First-principles data

Task: estimate the PBEsol on HSE06 bands + spin-orbit coupling result for wurtzite carborundum (+1.2% uniaxial strain parallel to [1-100]) (remark: doubtful).
Answer: electron mobility at 300 K (along the stress) 1369 cm²/(V s) and hole mobility at 300 K (along the stress) 109.3 cm²/(V s)
Experiment gives SiC (4H, P63mc) a hole mobility of 0.012 m²/(V s) (300 K, undoped). Experiment gives unstrained SiC (hexagonal polytype, listed as wurtzite, P63mc) an electron mobility of 400 cm²/(V s) (300 K).

Q: What does LDA give for C6Nb5Ta (P-6) (remark: doubtful: it includes the strain energy of another functional's geometry)?
A: The formation energy is -0.12 eV per atom.

Q: What does vdW-DF2 give for CaTa2O6 (C2/m) (remark: doubtful)?
A: The hole mass (harmonic mean over directions) is 1.701 m_e.

Q: What does PET-OMAD-S (machine-learned potential) give for AgNaS2Se2Tl2 (C2)?
A: The volume is 27.9 Å³ per atom.

Q: What does PBEsol+D3(BJ) give for RbTlS2 (P-6m2)?
A: The theoretical smallest direct gap is 1.834 eV.

Q: What does r2SCAN+D3(BJ) give for S9Sb8Te3 (Pm)?
A: The density is 5.080 g/cm³, the mean distance to the nearest neighbour is 2.560 Å, the lattice constant a is 11.30 Å, the lattice constant b is 3.938 Å, the lattice constant c is 12.09 Å and the β of the conventional cell is 90.64 °.

Q: What does MACE-MPA-0 (machine-learned potential) give for AlInY (P63/mmc)?
A: The shear modulus (Hill average) is 39.50 GPa, the Young's modulus (Hill average) is 95.56 GPa, the elastic constant C11 is 110.9 GPa, the elastic constant C12 is 26.62 GPa, the elastic constant C13 is 38.26 GPa and the elastic constant C33 is 71.54 GPa.

Q: What does HSE06 give for P2PbZn (I-42d) ((001) plane strained biaxially by +3%)?
A: The theoretical band gap is 0.31 eV.